crystal & space group & case & theory & remark & result \\
\hline
MgGa$_2$Te$_4$ & P$\bar{4}$2m, no. 111 & - & PBEsol & without LO-TO splitting & highest-frequency Γ mode without LO–TO splitting 272 cm^-1 \\
Cd$_2$ZnSeTe$_2$ & Imm2, no. 44 & - & PBEsol & - & lowest optical phonon frequency at Γ (imaginary shown as negative) 33.36 cm^-1; lattice thermal conductivity (κ$_{xx}$ + κ$_{yy}$ + κ$_{zz}$)/3 at 300 K 3.677 W m⁻¹ K⁻¹; Tr(κ$_L$)/3 at 300 K with zero isotopic mass variance 3.733 W m⁻¹ K⁻¹ \\
La$_6$MnZnN$_2$ & I4/mmm, no. 139 & +2.4% isotropic strain within the (110) plane & r2SCAN & doubtful: the cell isn't fully relaxed & lowest optical phonon frequency at Γ (imaginary shown as negative) -227.7 cm^-1 \\
TiW2N3 & P63mc & - & TM & doubtful: it includes the strain energy of another functional's geometry & formation energy from the elements -0.47 eV per atom \\
HgMoO4 & C2/c & -1.2% biaxial strain in the (100) plane & PBEsol & without LO-TO splitting & highest-frequency Γ mode without LO–TO splitting 907 cm^-1 \\
Pb$_5$Sb$_2$OTe & P4/mmm, no. 123 & - & r2SCAN+rVV10 & - & volume per atom 29.9 A^3/atom \\
CoCu$_7$ & Fm$\bar{3}$m, no. 225 & - & PBEsol & not the ground state & density of states within about 0.2 eV of the Fermi energy 0.695 states/eV per atom; spin polarization near the Fermi level -49.37 %; polycrystalline shear modulus in the Voigt-Reuss-Hill approximation 62.93 GPa; VRH Young's modulus 168.3 GPa; elastic stiffness c11 215.2 GPa; elastic stiffness c12 151.1 GPa \\
molybdenum dinitride & P$\bar{6}$m2, no. 187 & -2% isotropic strain within the (0001) plane & PET-MAD-S 1.6 (machine-learned potential) & - & lowest optical phonon frequency at Γ (imaginary shown as negative) 545.8 cm^-1; lattice thermal conductivity (κ$_{xx}$ + κ$_{yy}$ + κ$_{zz}$)/3 at 300 K 216.1 W m⁻¹ K⁻¹; lattice thermal conductivity perpendicular to the c axis at 300 K 209.4 W m⁻¹ K⁻¹; κ$_L$ along the c axis at 300 K 229.4 W m⁻¹ K⁻¹; Tr(κ$_L$)/3 at 300 K with zero isotopic mass variance 294.8 W m⁻¹ K⁻¹ \\
Ta$_2$NbIn & P4/mmm, no. 123 & at the lattice parameters of Zr$_2$NbIn & PBEsol+DMFT & - & maximum long-time d-shell magnetic moment in the paramagnetic phase 0.000 Bohr magnetons; instantaneous d-shell moment (maximum over sites) 1.674 Bohr magnetons; m*/m$_{band}$ 1.016 \\
Zn3S2Te & P3m1 & -1% biaxial strain in the (0001) plane & HSE06 & - & calculated E$_g$^dir 1.226 eV \\
NaAgSeTe$_2$ & C2/c, no. 15 & - & PBEsol & - & volume per atom 28.7 A^3/atom \\
VClBr$_3$ & Pmn2$_1$, no. 31 & under 3 GPa pressure & HSE06+D3(BJ) & - & volume per atom 26.3 A^3/atom \\